First-principles data

We ran r2SCAN+rVV10 on the reaction O-Zr(MeCp)2(OMe)* + H2O → O-Zr(MeCp)2(OH)* + MeOH (co-reactant's ligand exchange; following O-H* + Zr(MeCp)2Me(OMe) → O-Zr(MeCp)2(OMe)* + CH4; the grafted Zr is bonded to one O of the surface) on OH-terminated α-cristobalite SiO2(101) with 4.9 OH nm⁻² as single silanols (1.63 nm² supercell) and found that its Hirshfeld charge at the TS geometry of the H atom taking part in the reaction is 0.08 e, its post-reaction HOMO level of the slab relative to E_vac (any gaseous by-product removed) is -5.62 eV, its lowest unoccupied eigenvalue of the final-state slab (E_vac = 0, any gas-phase product removed) is -1.36 eV and its post-step minus pre-step surface dipole moment per cell (outward positive, any released gas excluded) is -0.02 e Å.
We ran RPBE on silver at the coincidence-lattice interface of molybdenum (110) with the oxygen-terminated (0001) face of α-quartz SiO2 (interfacial solute density of one atom per 1.19 nm², 17:6 surface cells in coincidence at 4.7°, SiO2 side strained by -0.9% and -4.3%) (remark: not checked against measurements; an idealized interface, with no sites tried inside the SiO2; the partner has distorted) and found that its lowest segregation energy, referenced to a substitutional site in bulk Mo (negative values favour segregation) is -1.54 eV.
When the reaction O-H* + Sn(OMe)4 → O-Sn(OMe)3* + MeOH (first ligand exchange) on hydroxylated bixbyite In2O3(111) with 3.4×10¹⁴ cm⁻² bridging OH groups (1.78 nm² surface cell) is calculated with rev-vdW-DF2//r2SCAN+rVV10 (remark: r2SCAN+rVV10 missed its lab check on barriers; a lower path may exist; the saddle may be that of another motion), the activation energy from the adsorbed state is 1.07 eV, the apparent activation energy (TS relative to the separated reactants) is -1.66 eV, the activation energy of the reverse reaction starting from the adsorbed products is 0.28 eV and the overall reaction barrier, maximum energy rise from any state to a subsequent state, including product desorption is 1.54 eV.
We ran r2SCAN+rVV10 on the WSSe/WSSe bilayer (AbA BcB, bottom layer Se-W-S, top layer S-W-Se, both read upward) (out-of-plane pressure of 1 GPa, stacking labeled bottom to top, anions in uppercase) (remark: not checked against measurements) and found that its electron transfer from the bottom layer to the top layer is 2.65 ×10¹² cm⁻².